Simulation summary

According to HSE, Ge on Y's site next to Ge on Y's site in cubic Y2O3 [Ia-3] (in its lowest form at each charge) (remark: not checked against measurements) has a relaxation volume ΔV$_{rel}$ of the -2 charge state, Fermi energy at the valence band edge of 10.0 Å3, a relaxation volume for q = -2, E$_{F}$ at the CBM of 0.8 Å3, a lowest (most negative or least positive) strain derivative of the formation energy among defect orientations, (001) biaxial tension, charge state -2, Fermi level at the valence band maximum of -108 meV/%, a largest (most positive) strain derivative of the formation energy among defect orientations, (001) biaxial tension, charge state -2, Fermi level at the valence band maximum of -81 meV/%, a dE_f/dε for uniaxial stress ∥ [110] (ε > 0 in tension, q = -2, E$_{F}$ = E$_{VBM}$, min. over orientations) of -89 meV/% and a formation energy change per unit tensile strain under [110] uniaxial stress, highest value over orientations, q = -2, E$_{F}$ at the valence band maximum of 24 meV/%. At the HSE level, Ta on the Hf site complexed with Al on the Hf site in ordered Hf$_{0.5}$Zr$_{0.5}$O$_{2}$ [No. 7] (ordered alloy, lowest-energy configuration for each charge state) (remark: not checked against measurements) shows a V$_{rel}$ (q = 0) of -6.2 Å3, a slope of the defect formation energy versus biaxial strain in the (001) plane (tensile positive) for charge state 0 of 94 meV/% and a strain coefficient of the formation energy for uniaxial stress along [100], tension positive, charge state q = 0 of -17 meV/%. At the HSE level, a H interstitial defect complexed with Hf on the Ga site in beta-gallia [No. 12] (global-minimum configuration found for each charge state) (remark: the pair may not be bound; not checked against measurements) shows a relaxation volume ΔV$_{rel}$ of the +2 charge state, Fermi energy at the valence band edge of 11.1 Å3, a relaxation volume for q = +2, E$_{F}$ at the CBM of 26.0 Å3, a dE_f/dε_∥ ((001) biaxial strain, tension positive, charge state +2, E$_{F}$ = E$_{VBM}$) of -173 meV/% and a ∂E$_{form}$/∂ε for [100] uniaxial loading with free lateral relaxation, tensile strain positive, charge +2, Fermi energy at the VBM of -34 meV/%. According to HSE, a H interstitial defect complexed with P on the Si site in zircon-type ZrSiO$_{4}$ (global-minimum configuration found for each charge state) (remark: not checked against measurements) has a relaxation volume ΔV$_{rel}$ of the -2 charge state, Fermi energy at the valence band edge of 9.0 Å3, a relaxation volume for q = -2, E$_{F}$ at the CBM of 0.2 Å3, a dE_f/dε_∥ ((001) biaxial strain, tension positive, charge state -2, E$_{F}$ = E$_{VBM}$) of -32 meV/%, a dE_f/dε for uniaxial stress ∥ [100] (ε > 0 in tension, q = -2, E$_{F}$ = E$_{VBM}$, min. over orientations) of -23 meV/% and a formation energy change per unit tensile strain under [100] uniaxial stress, highest value over orientations, q = -2, E$_{F}$ at the valence band maximum of -7 meV/%.